Calculated properties

* MnFeS2O8 (Amm2), (2+2) SL: PBE average bond length from Fe to its 6 closest atoms 2.165 angstrom